First-principles data

Crystal & System & Functional & Remark & Result \\
\hline
near-interface V_Si in a SiO$_2$/Si$_{0.75}$Ge$_{0.25}$(110) stack (Si$_{0.75}$Ge$_{0.25}$ strained to Si) & at a depth of 2.9 Å in the Si$_{0.75}$Ge$_{0.25}$ from interface 1, with 2 Ge + 2 Si as nearest neighbors & HSE06 & one site in one model; a metastable level; includes a wider rearrangement of the stack; the carrier is trapped on other atoms nearby; its rebonding leaves an atom further out short of a bond; not converged with the cell's size; this method missed its lab check; includes rebonding & vertical CTL from q = -1 to q = 0 with respect to the Si$_{0.75}$Ge$_{0.25}$ VBM 0.45 eV; E(q = 0, geometry of q = -1) − E(q = 0, relaxed geometry) 0.34 eV; configuration-coordinate difference ΔQ between the 0 and -1 charge states 18.8 amu^½ Å \\
S on Si's site near the interface of pseudomorphic Si0.75Ge0.25 on Si(001) & 2.1 Å into the Si0.75Ge0.25 from interface 1, at a site bonded to 4 Si & HSE06 & one site in one model; this method missed its lab check & vertical CTL from q = +1 to q = 0 with respect to the Si$_{0.75}$Ge$_{0.25}$ VBM 0.73 eV; E(q = 0, geometry of q = +1) − E(q = 0, relaxed geometry) 0.04 eV; vertical CTL from q = 0 to q = +1 with respect to the Si$_{0.75}$Ge$_{0.25}$ VBM 0.63 eV; E(q = +1, geometry of q = 0) − E(q = +1, relaxed geometry) 0.06 eV; configuration-coordinate difference ΔQ between the +1 and 0 charge states 2.8 amu^½ Å \\